Computed values

amorphous oxide of Ga and Zn in the atomic ratio 1:1, O atom (bonded to 1 Ga and 3 Zn at 1.89 to 2.18 Å), sample 1, generated by quenching, no defect introduced
functional: r2SCAN meta-GGA
remark: such values missed their lab check; a learned potential made the glass
¹⁷O C_Q: 3.68 MHz
electric field gradient asymmetry parameter: 0.20

amorphous InGaZnO4, O atom (bonded to 1 In, 1 Ga and 1 Zn; 1.90 Å from the defect) at interstitial H (charge -1; as a hydroxyl; nearest metals Ga at 2.3 Å, Ga at 2.4 Å, Zn at 2.4 Å, In at 2.6 Å and Zn at 2.7 Å)
functional: HSE06 on r2SCAN geometries
remark: such values missed their lab check; a learned potential made the glass; it may ionize in a larger cell; metals trap two of the electrons, and in HSE06 such forms are almost never as stable as charge +1; includes a lasting rearrangement of the glass
¹⁷O C_Q: 4.79 MHz